{"compound": "tetragonal Hf2Mo2N", "space_group": "P4/mmm, no. 123", "method": "r2SCAN", "density [g cm⁻³]": 12.43, "decomposition energy (negative if stable) [meV atom⁻¹]": 49, "energy of cohesion [eV atom⁻¹]": 6.58, "DOS at EF [per eV per atom]": 0.49}